Computed values

When WNaO₃ in Pm3̄m is calculated with r2SCAN, from the optical spectrum, the plasma frequency ω_p of the free electrons is 5.40 eV.

We ran DFT-r2SCAN on the (0001) face of HfSrS₂ in P6₃/mmc and found that its work function is 3.06 eV.

When Cu₃Ir₁₃Y₈ in R3̄m is calculated with DFT-r2SCAN, the mean atomic volume is 17.5 Å³ per atom.

We ran r2SCAN, with independent particles on LiInGe3 in I-4 and found that its imaginary part of the film's refractive index at 365 nm is 3.01 and its Re(ñ) of the film at 365 nm is 3.69.